Compound  Case  Method  Remark  Fragmentation energy into adsorbed clusters of 3 and 2 atoms [eV]
5-atom tin cluster supported on β-Si3N4(10-10) bearing 4.5 NH2 and 4.5 NH per square nanometre  lowest-energy isomer identified, without surface reaction  rev-vdW-DF2  the same calculation in r2SCAN+rVV10 missed its lab check  2.73